formula  case  functional  remark  result
SiH₃SiH₂* → SiH₃* + SiH₂* on Mo(111)  -  r2SCAN+rVV10//rev-vdW-DF2  the same calculation in rev-vdW-DF2 missed its lab check  E_a from the adsorbed reactant 0.13 eV
Al(iPr-amd)Cl₂* → AlCl₂* + iPr-amd* on Al/Co-terminated CoAl(110)  iPr-amd: N,N'-diisopropylacetamidinate  rev-vdW-DF2  this method missed its lab check; the program warned about an electronic state  E_a from the adsorbed reactant 0.10 eV
the reaction CH3CCH* → CH2CCH* + H* on Rh(211)  -  rev-vdW-DF2  this method missed its lab check  E_a from the adsorbed reactant 0.57 eV; transition-state level on the energy profile, with the gas-phase reactant as zero -2.53 eV
loss of one F atom from adsorbed SiCl₂F to the Ni/Si-terminated NiSi(111) surface, leaving SiCl₂* and F*  -  rev-vdW-DF2  this method missed its lab check  E_a from the adsorbed reactant 0.64 eV
the reaction CH2CO* → CH2C* + O* on Pt(111)  -  rev-vdW-DF2  this method missed its lab check  E_a from the adsorbed reactant 2.19 eV; transition-state level on the energy profile, with the gas-phase reactant as zero 0.33 eV
reaction Ru(cyclo[CH2CHCHCHCHCH])* → Ru* + cyclo[CH2CHCHCHCHCH]* on Ru/Si-terminated CsCl-type RuSi(110)  -  r2SCAN+rVV10//rev-vdW-DF2  the same calculation in rev-vdW-DF2 missed its lab check; a much lower path may exist; DFT didn't follow the whole path  E_a from the adsorbed reactant 1.97 eV
reaction CH₃N(CH₃)CH₂C(CH₃)O(a) → CH₃N(CH₃)CH₂C(CH₂)O(a) + H(a) on δ-Ni₂Si(100), Ni termination, b < a < c axis convention  -  RPBE//rev-vdW-DF2  -  E_a from the adsorbed reactant 0.71 eV; transition-state level on the energy profile, with the gas-phase reactant as zero 0.18 eV
the reaction cyclo[CH2CHCHCHCHCHCHCH]* → cyclo[CHCHCHCHCHCHCHCH]* + H* on Cu(111)  -  optB88-vdW//rev-vdW-DF2  the same calculation in rev-vdW-DF2 missed its lab check  E_a from the adsorbed reactant 0.83 eV